DFT results

Zr3RhNiAuZn3 (P3), neutral antisite Au on the Zn sublattice, 27-atom simulation cell, with respect to the elemental phases; r2SCAN+rVV10 (remark: doubtful: it includes the strain energy of another functional's geometry); E_f -0.04 eV
CaPtP (11-20) (P63/mmc), film 4.0 angstroms in thickness; r2SCAN+SOC (remark: doubtful: it includes the strain energy of another functional's geometry); γ_surf 1.18 J m-2